DFT results

Compound & System & Functional & Remark & Electron donation from the defect to the bottom electrode (BE) atoms by Bader partitioning & net electrons gained by the top electrode's host atoms from the defect (QTAIM) & Bader charge of the moved O [e] & Depth of the moved O past the electrode's first metal plane [Å] \\
\hline
a shorted capacitor of polar (Pca21) Hf0.5Zr0.5O2 (001) between RhAl(110) electrodes & 8 cation planes thick, ordered alloy, CsCl-type RhAl strained to fit the film, abrupt single-domain model, polarization counted from cubic fluorite, polarized from bottom to top, with one O moved from the film's outermost layer into the electrode at the top interface, one per 79 Å², neutral cell & r2SCAN+rVV10 & not checked against measurements; an electrode reconstructed; the defect is spread over several sites & -0.09 & -0.61 & -1.48 & 1.17 \\
ferroelectric Pca2_1 Hf0.5Zr0.5O2(001) film sandwiched between Ta-terminated TaN(111) electrodes under short-circuit conditions & 8 cation planes thick, ordered alloy, rock-salt TaN strained to fit the film, abrupt single-domain model, polarization counted from cubic fluorite, polarized from bottom to top, with one O moved from the film's outermost layer into the electrode at the top interface, one per 79 Å², neutral cell & r2SCAN+rVV10 & not checked against measurements; an electrode reconstructed; the vacancy moved or changed its form; the defect is spread over several sites & 0.03 & -0.16 & -1.38 & 1.64 \\
a shorted capacitor of polar (Pca21) Hf0.5Zr0.5O2 (001) between Si-ended MoSi2(001) electrodes & 8 cation planes thick, ordered alloy, tetragonal MoSi2 strained to fit the film, abrupt single-domain model, polarization counted from cubic fluorite, polarized from bottom to top, with one O moved from the film's outermost layer into the electrode at the bottom interface, one per 53 Å², neutral cell & r2SCAN+rVV10 & not checked against measurements & -0.39 & 0.08 & -1.58 & 2.17 \\
ferroelectric Pca2_1 Hf0.5Zr0.5O2(001) film sandwiched between Ti-terminated TiN(111) electrodes under short-circuit conditions & 8 cation planes thick, ordered alloy, rock-salt TiN strained to fit the film, abrupt single-domain model, polarization counted from cubic fluorite, polarized from bottom to top, with one O moved from the film's outermost layer into the electrode at the bottom interface, one per 79 Å², neutral cell & r2SCAN+rVV10 & not checked against measurements; an electrode reconstructed; the vacancy moved or changed its form; the defect is spread over several sites; the film became distorted at an interface & 0.07 & 0.07 & -1.46 & 1.11 \\